hydroxylated (-111) surface of monoclinic HfO2 with 2.3 terminal and 2.3 bridging OH groups per nm², surface O atom (bonded to 3 Hf, and to V of the adsorbate; 1.3 Å below the adsorbate-free surface's top heavy atom) beside the adsorbed product of the step O-H* + VOCl3 → O-VOCl2* + HCl, at a coverage of 0.76/nm² by r2SCAN ΔSCF on r2SCAN+rVV10 geometries (remark: its lab check passed, but had no case like this; the product may have lower forms) => core-level O 1s binding energy (from the vacuum level of the adsorbate-free surface, calibrated to one measured line) 535.36 eV, core-level O 1s binding-energy shift (relative to the substrate's own line) 0.16 eV, initial-state part of the O 1s shift (relative to the substrate's own line) 0.31 eV, final-state (screening) part of the O 1s shift (relative to the substrate's own line) -0.15 eV